Q: What does rev-vdW-DF2 give for the transition state for diffusion of B into the Al-terminated θ-CuAl2(001) surface (1.4 B atoms/nm², between its most stable site up to 2.15 Å deep and that 2.15 to 5 Å deep)?
A: The vibrational frequency of B in the fixed host (lower of two modes across the path) is 401 cm⁻¹ and the vibrational frequency of B in the fixed host (higher of two modes across the path) is 604 cm⁻¹.

Q: What does rev-vdW-DF2 give for the transition state for diffusion of B into the TiN(100) surface (1.4 B atoms/nm², between its most stable site on the surface and that up to 2.15 Å deep) (remark: magnetic, but relaxed without spin; the highest saddle may be that of a move along the surface; the saddle leads to a state with a displaced host atom)?
A: The vibrational frequency of B in the fixed host (lower of two modes across the path) is 728 cm⁻¹ and the vibrational frequency of B in the fixed host (higher of two modes across the path) is 769 cm⁻¹.

Q: What does DFT (r2SCAN) give for one additional B atom incorporated in an amorphous WSi2 matrix (in one cell, at the most stable site, with nearby atoms Si 1.97, Si 2.04, Si 2.10, W 2.24, W 2.25, W 2.32 Å away) (remark: a learned potential made the glass)?
A: The vibrational frequency of B in the fixed host (lowest of three modes) is 486 cm⁻¹, the vibrational frequency of B in the fixed host (middle of three modes) is 631 cm⁻¹ and the vibrational frequency of B in the fixed host (highest of three modes) is 686 cm⁻¹.

Task: estimate the DFT (r2SCAN) result for one additional B atom incorporated in an amorphous TiN matrix (in one cell, at the most stable site, with nearby atoms N 1.49, Ti 2.14, Ti 2.23, Ti 2.33, Ti 2.38, Ti 2.56, Ti 2.73 Å away) (remark: a most stable site has a host atom moved to another place, and a lower one may have been missed; a learned potential made the glass).
Answer: vibrational frequency of B in the fixed host (lowest of three modes) 373 cm⁻¹, vibrational frequency of B in the fixed host (middle of three modes) 596 cm⁻¹ and vibrational frequency of B in the fixed host (highest of three modes) 800 cm⁻¹

Q: What does rev-vdW-DF2 give for B at a subsurface interstitial site of the N-terminated ε-phase TaN(10-11) surface (B coverage of 1.2 atoms/nm², most favorable site at most 2.15 Å beneath the surface) (remark: metastable, as a structure with a displaced host atom lies over 1 eV lower)?
A: The vibrational frequency of B in the fixed host (lowest of three modes) is 339 cm⁻¹, the vibrational frequency of B in the fixed host (middle of three modes) is 595 cm⁻¹ and the vibrational frequency of B in the fixed host (highest of three modes) is 893 cm⁻¹.